Calculated properties

- aluminum nitride, C–Hf complex (C_N–Hf_Al), charge -1, spin 1/2, about Cs symmetry, nucleus: Hf with 1 C at 2.05 Å and 3 N at 2.06 to 2.14 Å, part of the defect and with the most spin: r2SCAN on HSE06 geometries site spin magnetisation (Voronoi-cell integration) 0.266 electrons